First-principles data

Formula & System & Functional & Remark & new oxygen–gallium bond length in the product [angstrom] \\
\hline
amorphous GaF3 & ligand transfer F* + Sn(acac)2 → acac* + SnF(acac), which hands acac to a top Ga atom (originally bonded to 5 F), 1.39 nm² cell & r2SCAN+rVV10 & one site of one small amorphous model & 1.87 \\